First-principles data

C substituting for N (next to 6 Nb) in Nb3MoN4 (space group P-6m2) (1 in 16) was studied in DFT-r2SCAN, where its cell parameter a equals 2.957 Å, its unit-cell edge length c equals 11.11 Å, its average nearest-neighbor distance at the 6-coordinate dopant site equals 2.194 Å and its change in cell volume per atom equals 0.189 %. Within DFT-r2SCAN, B2Fe3Pu (space group P6/mmm, #191) (remark: doubtful: the cells may be in different spin or electronic states, so their differences needn't come from the stated change) is found to have a D(E) averaged from about 0.4 eV below to about 0.4 eV above EF of 0.980 states/eV per atom, a spin polarisation near the Fermi level of 58.48 % and a maximum spin magnetic moment on a single atom of 5.093 μB. Within PET-MAD-S 1.6 (machine-learned potential), IrZn8 (space group I4/mmm, #139) is found to have an isotropic shear modulus μ (Hill approximation) of 17.91 GPa, a polycrystalline Young's modulus (Hill) of 50.65 GPa, an elastic stiffness c11 of 115.6 GPa, an elastic stiffness c12 of 86.18 GPa, an elastic stiffness c13 of 90.56 GPa and an elastic stiffness c33 of 117.2 GPa. Within DFT-PBEsol, Pt substituting for Fe in L12 FePd3 (space group Pm-3m) (1 in 8) (remark: doubtful) is found to have an energy of substitution of 0.1 eV. A neutral Ti-site vacancy (site 4 of 4) in GeSb7Ti4 (space group Pm, #6) (supercell of 24 atoms) was studied in DFT-r2SCAN, where its D(E) averaged from about 0.4 eV below to about 0.4 eV above EF equals 0.462 states/eV per atom. Sn2GeSe3 (space group P3m1) was studied in DFT-PBEsol, where its cell volume per atom equals 25 A^3/atom. Within DFT-PBEsol, a neutral Ge-site vacancy (5-fold site) in Ge2Pt2Y (space group P4/nmm, #129) (supercell of 30 atoms) is found to have a D(E) averaged from about 0.4 eV below to about 0.4 eV above EF of 0.518 states/eV per atom. Within DFT-r2SCAN, the (0 0 1) facet of InMgSr3 (space group Cmcm, #63) (thickness t = 8.7 Å) is found to have a work function of 2.9 eV.